Simulation summary

r²SCAN+rVV10//rev-vdW-DF2 gives CCCHCHCHCC(a) → CCCHCCHCC(a) + H(a) on the Ru(10-15) facet (remark: not checked against measurements) a ΔEr (each adsorbed species calculated separately) of -0.26 eV.